Formula; Space group; Theory; Computed bandgap [eV]
monoclinic BaReN₃; C2/c, no. 15; G0W0 with spin-orbit coupling; 3.01
trigonal Tl₂BaTe₂; P-3m1, no. 164; G0W0 with spin-orbit coupling; 2.15
Ga4SnSb2Se; I-42m; QSGW; 0.80
stannite Ag₂CdGeSe₄; -; hybrid DFT (HSE06); 0.87